Simulation summary

Compound  Symmetry  Method  Electron band mass [m_0]
potassium calcium erbium chloride (KCaErCl6)  #163  r²SCAN+rVV10  3.00
ordered NaBr0.5Cl0.5  #166  r2SCAN  0.38